With BEEF-vdW, we obtain for a vanadium atom occupying a Ti lattice site in TiMo2Si2C5 (space group #160) (sublattice concentration 1/4) (remark: doubtful: it includes the strain energy of another functional's geometry) an energy of substitution of 0.37 eV.
Calculations on the Bi_Nb defect (site 1 of 3) in Nb3V2CN4 (space group #156) (sublattice concentration 1/12) with PET-OMAD-S (machine-learned potential) yield an energy of substitution of 6.80 eV.
Calculations on Ag substituting for Au in Nb3Au (space group P4/mmm) (1 in 8) with r2SCAN+SOC (remark: doubtful: it includes the strain energy of another functional's geometry) yield an energy of substitution of 1.07 eV.
Calculations on the La_Ca defect (site 2 of 2) in Ca3As2P (space group #189) (sublattice concentration 1/18) with DFT (r2SCAN) yield an energy of substitution of -0.40 eV.
With BLYP, we obtain for the Co_Ni defect in Sc5Ni2Sn (space group #69) (sublattice concentration 1/8) (remark: doubtful: it includes the strain energy of another functional's geometry) an energy of substitution of 0.26 eV.
With OFR2, we obtain for Li substituting for Pd (next to 3 Ca and 6 In) in CaPdIn (space group P31m) (1 in 9) (remark: doubtful: it includes the strain energy of another functional's geometry) an energy of substitution of 1.24 eV.
With DFT (r2SCAN), we obtain for the P_C defect in Ta3AlC2 MAX phase (sublattice concentration 1/16) an energy of substitution of 2.53 eV.
With TM, we obtain for the W_Sc defect in ScRhAu2 (space group #123) (sublattice concentration 1/8) (remark: doubtful: it includes the strain energy of another functional's geometry) an energy of substitution of 4.73 eV.